First-principles data

Calculations on Si5C(11-20) surface (P3m1, #156) (3.6 Å film) with PW91 yield an ionization energy of 5.08 eV. With GGA-PBEsol, we obtain for the (11-20) surface of MgCdZn2S4 (P3m1) (9.8 Å film) a CBM depth below vacuum of 3.73 eV.